Calculated properties

freestanding (112)-oriented tetragonal HfO$_{2}$ (P42/nmc) thin film with a thickness of 8 cation layers, indexed on a 3.6 × 3.6 × 5.2 Å cell, with 4 H2O taken up on each face per 36 Å² cell; r²SCAN+rVV10 (remark: not checked against measurements; it may have no barrier to the lower form; some molecules are loosely bound and turn easily; sensitive to the arrangement of H; only metastable; the k-mesh can miss a band edge); electron affinity E$_{vac}$ − E$_{C}$ (bulk E$_{C}$, avg. of both faces): 1.13 eV
freestanding ZrO$_{2}$ membrane with (101) faces and 4 cation layers, derived from the polar oIII polymorph (Pca2_1), polar axis c, with 1 × (F⁻ added on the positive face and O replaced by F on the negative face) per 37 Å² cell; one-shot HSE06 on r²SCAN+rVV10 orbitals and geometries (remark: not checked against measurements; the k-mesh can miss a band edge); electron affinity of the P+ face measured from the bulk E$_{C}$: 2.30 eV; bulk-referenced electron affinity (negative polarization face): 2.99 eV
m-Hf$_{0.5}$Zr$_{0.5}$O$_{2}$ (011) slab in vacuum (P21/c, 8 cation layers), Hf and Zr in alternate planes, at +1.5% biaxial strain, bare; HSE06 on r²SCAN+rVV10 geometries (remark: not checked against measurements; the k-mesh can miss a band edge); electron affinity E$_{ea}$ of the termination with the higher vacuum energy, using the bulk conduction band edge: 1.57 eV; depth of the bulk conduction band minimum below vacuum on the lower-vacuum-level side: 1.55 eV
isolated TiO$_{2}$(100) slab of 6 cation layers cleaved from bulk anatase (I41/amd), bare; r²SCAN+rVV10 (remark: not checked against measurements; the k-mesh can miss a band edge); electron affinity E$_{vac}$ − E$_{C}$ (bulk E$_{C}$, avg. of both faces): 4.89 eV
isolated slab of 4 cation layers cleaved from bulk rutile GeO$_{2}$ (P42/mnm) along the (110) plane, 2×1 cell, with 2 H2O taken up on each face per 36 Å² cell; r²SCAN+rVV10 (remark: not checked against measurements; sensitive to the arrangement of H; the k-mesh can miss a band edge); electron affinity E$_{vac}$ − E$_{C}$ (bulk E$_{C}$, avg. of both faces): 4.53 eV
a free-standing (110) film of 7 cation layers cut from rock salt (Fm-3m) MgO, bare; r²SCAN+rVV10 (remark: not checked against measurements; the k-mesh can miss a band edge); electron affinity E$_{vac}$ − E$_{C}$ (bulk E$_{C}$, avg. of both faces): 0.15 eV
a free-standing (11-20) film of 6 cation layers cut from α (corundum, R-3c) Al2O3, indexed on a 4.8 × 4.8 × 13.0 Å cell, with 1 × (O added as a peroxide) on each face per 36 Å² cell; one-shot HSE06 on r²SCAN+rVV10 orbitals and geometries (remark: not checked against measurements; the k-mesh can miss a band edge); electron affinity E$_{vac}$ − E$_{C}$ (bulk E$_{C}$, avg. of both faces): 1.65 eV
free-standing (100) film of 5 cation layers cut from body-centred tetragonal (P42/mnm) AlN, indexed on a 5.3 × 5.3 × 3.1 Å cell, bare; HSE06 on r²SCAN+rVV10 geometries (remark: not checked against measurements; the k-mesh can miss a band edge); electron affinity E$_{vac}$ − E$_{C}$ (bulk E$_{C}$, avg. of both faces): 1.43 eV
cubic GaN (100) slab model (rock salt, Fm-3m, 4 cation layers, no substrate), bare; HSE06 on r²SCAN+rVV10 geometries (remark: not checked against measurements; the k-mesh can miss a band edge); electron affinity E$_{vac}$ − E$_{C}$ (bulk E$_{C}$, avg. of both faces): 3.19 eV
isolated slab of 6 cation layers cleaved from bulk rutile SnO$_{2}$ (P42/mnm) along the (100) plane, at -2% biaxial strain, bare; r²SCAN+rVV10 (remark: not checked against measurements; the k-mesh can miss a band edge); electron affinity E$_{vac}$ − E$_{C}$ (bulk E$_{C}$, avg. of both faces): 6.46 eV